Computed values

A 2D sheet of rhombohedral Cl2GeY2 in R-3m (3L) was studied in LDA, where its ionization energy equals 4.58 eV. Within PBEsol, orthorhombic AuKSe(010) surface in Cmcm (8.1 Å thick film) is found to have an ionization energy of 4.51 eV. Within LDA, As on the Se site (site 1 of 2) in rhombohedral ordered MoS1.5Se0.5 in R3m (1 of 6 replaced) (remark: doubtful) is found to have a net μ_spin per cell of 0.000 μ_B and a maximum spin magnetic moment on a single atom of 0.000 μ_B. Neutral interstitial Ba in tetragonal Au3Ba2BiSn4 in P-4m2 (pure-element reservoirs, 30-atom supercell) was studied in SG4 (remark: doubtful: it includes the strain energy of another functional's geometry), where its formation enthalpy equals 0.26 eV. TiSnPtS6 in Cm was studied in HSE06 (remark: doubtful), where its m_e* equals 0.72 m0. tetragonal MoNb4(110) surface in I4/m (20.6 Å thick film) was studied in HSE06 (remark: doubtful: it includes the strain energy of another functional's geometry), where its surface energy γ equals 2.52 J/m². monoclinic BeMg2S4Zn in C2 was studied in MACE-MPA-0 (machine-learned potential), where its formation energy referenced to the I-42m phases of BeZn3S4 and BeMg3S4 equals 1.370 meV/atom. P on the S site in WC-type hafnium monosulfide (1 of 18 replaced) was studied in PBEsol, where its electronic density of states near the Fermi level (within about 0.4 eV) equals 0.212 states/eV per atom. Within r2SCAN+SOC, a neutral Y vacancy (18-fold site) in hexagonal Al3Ni2Y in P6/mmm (pure-element reservoirs, 36-atom supercell) is found to have a formation enthalpy of 4.35 eV. tetragonal Cu4Pt(001) surface in I4/m (3.7 Å thick film) was studied in HSE06 (remark: doubtful: it includes the strain energy of another functional's geometry), where its surface energy γ equals 1.51 J/m². cubic Pt3Rh(111) surface in Pm-3m (4.5 Å thick film) was studied in HSE06, where its workfunction equals 5.60 eV. Within PBEsol, tetragonal ordered CdS0.8Se0.2 in I-4 is found to have a directionally averaged hole effective mass (harmonic mean) of 0.243 m0, a VRH shear modulus G of 17.16 GPa, a polycrystalline Young's modulus (Hill) of 46.96 GPa, a C11 of 77.87 GPa and a C12 of 47.33 GPa. Within PBEsol, orthorhombic AgAuCu2(110) surface in Pmmm (4.4 Å thick film) is found to have a surface energy γ of 1.23 J/m². A neutral Pb vacancy (site 2 of 2) in rhombohedral FeLiO6Pb2 in R3 (pure-element reservoirs, 40-atom supercell) was studied in r2SCAN (remark: doubtful), where its formation enthalpy equals 3.09 eV. Within PBEsol, a neutral As antisite on the Pd site in rhombohedral AsBa2GePd6 in R-3m (30-atom supercell) is found to have an electronic density of states near the Fermi level (within about 0.4 eV) of 0.402 states/eV per atom. Within PBEsol+DMFT, cubic AlCoHfIr in F-43m is found to have a largest lasting magnetic moment of any d shell in the paramagnetic regime of 0.679 μ_B, a largest instantaneous d-shell magnetic moment of 1.503 μ_B and a quasiparticle mass renormalization of 2.208.